First-principles data

monoclinic Sn4Ge3Si5 in Cm, #8, neutral silicon vacancy (site 1 of 5), supercell size: 36 atoms by PBE0 (remark: doubtful) => net spin magnetization integrated over the cell 0.001 Bohr magnetons
tetragonal ordered Al0.5Ga0.5N in P-4m2, #115, neutral aluminum vacancy, supercell size: 32 atoms by r2SCAN+D3(BJ)-ATM (remark: doubtful: the cell, or its vacuum, may be too small for this result) => net spin magnetization integrated over the cell 1 Bohr magnetons, maximum local spin moment 0.354 Bohr magnetons
rhombohedral Li2MgMn3O8 in R-3m, #166, neutral lithium vacancy, supercell size: 28 atoms by PBE => net spin magnetization integrated over the cell 17 Bohr magnetons, maximum local spin moment 2.430 Bohr magnetons
2H-aluminium nitride, neutral nitrogen self-interstitial, supercell size: 36 atoms by PBE => net spin magnetization integrated over the cell 1 Bohr magnetons, maximum local spin moment 0.391 Bohr magnetons
tetragonal ordered Ge0.5Si2.5N4 in I-4, #82, neutral nitrogen vacancy (next to 1 Ge and 2 Si), supercell size: 28 atoms by PBEsol => net spin magnetization integrated over the cell 0.999 Bohr magnetons, maximum local spin moment 0.157 Bohr magnetons
rock-salt lithium chloride in Fm-3m, #225, magnesium dopant on a lithium site, 1 out of 27 by PBE => net spin magnetization integrated over the cell 1 Bohr magnetons, maximum local spin moment 0.965 Bohr magnetons
β-Ge3N4 in P63/m, neutral Ge vacancy, 28-atom cell by rSCAN => net spin magnetization integrated over the cell 4 Bohr magnetons, maximum local spin moment 0.706 Bohr magnetons
trigonal ordered WS0.5Se1.5 in P-3m1, #164, neutral tungsten vacancy (next to 6 Se), supercell size: 36 atoms by PBE+D3(BJ) (remark: doubtful) => net spin magnetization integrated over the cell 0.251 Bohr magnetons, maximum local spin moment 0.021 Bohr magnetons
trigonal SnSSe in P3m1, #156, niobium dopant on a tin site (site 2 of 2), x_Nb = 12.5% by PBE (remark: doubtful: the moment doesn't fit the electron count, so bands are partly filled on this k-mesh) => net spin magnetization integrated over the cell 0.556 Bohr magnetons, maximum local spin moment 0.290 Bohr magnetons
tetragonal Ge2SiN4 in I-42d, #122, neutral silicon vacancy, supercell size: 28 atoms by LDA => net spin magnetization integrated over the cell 4 Bohr magnetons, maximum local spin moment 0.254 Bohr magnetons
hexagonal La2O3 in P-3m1, Ce substituting for La, 1 in 12 by LAK => net spin magnetization integrated over the cell 1 Bohr magnetons, maximum local spin moment 0.963 Bohr magnetons
alpha-gallium(III) fluoride, iron dopant on a gallium site, 1 out of 8 by LAK => net spin magnetization integrated over the cell 5 Bohr magnetons, maximum local spin moment 4.329 Bohr magnetons
tetragonal PbTiO3 in P4mm, H substituting for O (next to 1 Ti), 8.33% H by PBEsol (remark: doubtful: the moment doesn't fit the electron count, so bands are partly filled on this k-mesh) => net spin magnetization integrated over the cell 0.870 Bohr magnetons, maximum local spin moment 0.270 Bohr magnetons
cubic ordered Al0.75In0.25N in P-43m, #215, iron dopant on an indium site, 1 out of 4 by mBJ => net spin magnetization integrated over the cell 5 Bohr magnetons, maximum local spin moment 3.883 Bohr magnetons
half-Heusler niobium iron antimonide, neutral iron vacancy, supercell size: 24 atoms by r²SCAN => net spin magnetization integrated over the cell 2.001 Bohr magnetons, maximum local spin moment 0.453 Bohr magnetons
trigonal ordered Mg0.25Zn0.75S in P3m1, #156, arsenic dopant on a sulfur site (site 2 of 4), x_As = 6.25% by r²SCAN (remark: doubtful: the moment doesn't fit the electron count, so bands are partly filled on this k-mesh) => net spin magnetization integrated over the cell 0.779 Bohr magnetons, maximum local spin moment 0.223 Bohr magnetons
cubic BaSrTiSnO6 in F-43m, #216, lanthanum dopant on a barium site, 1 out of 4 by LDA => net spin magnetization integrated over the cell 0.995 Bohr magnetons, maximum local spin moment 0.158 Bohr magnetons
monoclinic Ga5AlN6 in Cm, #8, neutral gallium vacancy (site 4 of 5), supercell size: 24 atoms by r²SCAN => net spin magnetization integrated over the cell 3 Bohr magnetons, maximum local spin moment 0.548 Bohr magnetons
PbTi3O8 in Cmmm, neutral Ti vacancy (site 1 of 2), 24-atom cell by r²SCAN => net spin magnetization integrated over the cell 4 Bohr magnetons, maximum local spin moment 0.766 Bohr magnetons
rhombohedral ScInGa2O6 in R3, #146, zinc dopant on a gallium site (site 2 of 2), x_Zn = 12.5% by PBEsol => net spin magnetization integrated over the cell 1 Bohr magnetons, maximum local spin moment 0.113 Bohr magnetons
WSSe, phosphorus dopant on a sulfur site in a sheet, 1 out of 12 by PBE => net spin magnetization integrated over the cell 1 Bohr magnetons, maximum local spin moment 0.373 Bohr magnetons
Zn3SSe2 in P3m1, neutral Zn vacancy (next to 1 S and 3 Se), 24-atom cell by PBE (remark: doubtful: the moment doesn't fit the electron count, so bands are partly filled on this k-mesh) => net spin magnetization integrated over the cell 0.595 Bohr magnetons, maximum local spin moment 0.080 Bohr magnetons
orthorhombic ordered AlP0.75As0.25 in Amm2, #38, neutral phosphorus vacancy (site 1 of 2), supercell size: 32 atoms by r²SCAN (remark: doubtful) => net spin magnetization integrated over the cell 0.333 Bohr magnetons, maximum local spin moment 0.034 Bohr magnetons
rhombohedral barium zirconium oxide (BaZrO3) in R-3m, #166, bismuth dopant on a zirconium site, 14.3% Bi-doped, under -2% (111) epitaxial strain by r²SCAN => net spin magnetization integrated over the cell 1 Bohr magnetons, maximum local spin moment 0.166 Bohr magnetons
triclinic GaAlO3 in P1, #1, neutral gallium vacancy (4-fold site), supercell size: 30 atoms by PBE => net spin magnetization integrated over the cell 3 Bohr magnetons, maximum local spin moment 0.446 Bohr magnetons
rutile germanium oxide in P4_2/mnm, #136, neutral germanium vacancy, supercell size: 48 atoms by PW91 (remark: doubtful: the moment doesn't fit the electron count, so bands are partly filled on this k-mesh) => net spin magnetization integrated over the cell 3.719 Bohr magnetons, maximum local spin moment 0.403 Bohr magnetons
delafossite LaCuO2 in R-3m, #166, neutral copper self-interstitial, -1.5% biaxial strain in the (0001) plane of the ordered structure, 28-atom supercell by PBE => net spin magnetization integrated over the cell 1 Bohr magnetons, maximum local spin moment 0.098 Bohr magnetons
cubic Cs2LiIrC6N6 in Fm-3m, #225, neutral cesium vacancy, supercell size: 32 atoms by rev-vdW-DF2 (remark: doubtful) => net spin magnetization integrated over the cell 0.343 Bohr magnetons, maximum local spin moment 0.083 Bohr magnetons
orthorhombic AlBN2 in Pmc2_1, #26, lead dopant on an aluminum site, 1 out of 8 by PBEsol => net spin magnetization integrated over the cell 0.991 Bohr magnetons, maximum local spin moment 0.172 Bohr magnetons
FeCr2O4 in Fd-3m, neutral Fe vacancy, 28-atom cell by HSE03 => net spin magnetization integrated over the cell 10 Bohr magnetons, maximum local spin moment 3.831 Bohr magnetons
GaAl3As3Bi in R3m, neutral Al vacancy (next to 1 As and 3 Bi), 32-atom cell by PBEsol (remark: doubtful) => net spin magnetization integrated over the cell 1.028 Bohr magnetons
trigonal ordered In0.5Ga0.5N in P3m1, #156, neutral gallium vacancy, supercell size: 36 atoms by PBEsol+D3 (remark: doubtful: the moment doesn't fit the electron count, so bands are partly filled on this k-mesh) => net spin magnetization integrated over the cell 2.825 Bohr magnetons, maximum local spin moment 0.236 Bohr magnetons